Simulation summary

Formula, Symmetry, Case, Functional, Remark, Result
migration of Zn along a Σ3 [1-10](112) symmetric tilt grain boundary in fcc-Rh, -, -, r²SCAN, this method missed its lab check; may depend on the cell's width, "change in diffusion activation energy from bulk to boundary (direction of lowest activation energy) -1.05 eV; activation energy in the easiest direction minus the bulk value, plus the segregation energy -1.16 eV"
bixbyite In₂O₃, Ia-3, "Ag incorporated on the In sublattice (Ag_In), charge +1, spin 1/2, on the In site with 6 O at a mean 2.18 Å, about Ci symmetry, nucleus: In with 6 O at 2.13 to 2.22 Å, 3.87 Å from the atom with the most spin, mean of 2 alike", r²SCAN on HSE06 geometries, "the sign means little, as η is near 1", ¹¹⁵In nuclear quadrupole coupling constant -102 MHz
zincblende ZnSe, F-43m, "H interstitial (Hᵢ), charge -1, atom: Zn with 1 H at 1.75 Å, 4 Se at 2.46 to 2.90 Å and 1 Zn at 2.95 Å, 1.8 Å from the defect", r²SCAN ΔSCF, "such values missed their lab check, which had only other elements", "Zn 2p core-electron binding energy shift (ΔCEBE) relative to the pristine lattice -0.75 eV; initial-state component of the zinc 2p XPS chemical shift, referenced to the defect-free host -0.74 eV; final-state relaxation contribution to the Zn 2p BE shift from the perfect-lattice value -0.01 eV"
pristine copper (111) substrate, -, "Ga atom (bonded to 3 F, and to Cu of the surface) of intact adsorbed GaF3, coverage 1.14 per nm²", r²SCAN ΔSCF on r²SCAN+rVV10 geometries, not checked against measurements, "XPS chemical shift of Ga 2p3/2 vs. Ga bonded to 3 F in GaF₃(g) (adsorbate-free surface work function added) -6.01 eV; gallium 2p3/2 chemical shift (initial-state part, relative to gallium bonded to 3 F in GaF₃ vapour, after adding the work function of the surface without adsorbates) -1.92 eV; final-state (FS) term of the Ga 2p3/2 CLS (ref. Ga bound to 3 F in GaF₃ gas, adsorbate-free surface WF added) -4.09 eV"